Computed values

V4CuGaC2 (P-6m2) / r²SCAN / bulk modulus K 191 GPa